LDA + Kubo-Greenwood on PBEsol geometries gives a-Ru₂₄Mo₃₆N₄₀ (simulated melt quench, clamped nuclei) (remark: the same calculation in r2SCAN missed its lab check on glasses; a learned potential made the glass) a resistivity at 0 K of 190 micro-ohm cm.

LC-ωPBE-D3(BJ)/SMD//B3LYP-D4 gives the aqueous reaction HCl + Al(NH2)2(NH3)(NHAl(NH2)2(NH3)) → AlCl(NH2)2(NH3) + Al(NH2)3(NH3) (undissociated molecules at 1 mol/L in pure water, no explicit solvent) (remark: checked against only a few measurements) a Δ_rG(25 °C) of -96.6 kJ/mol.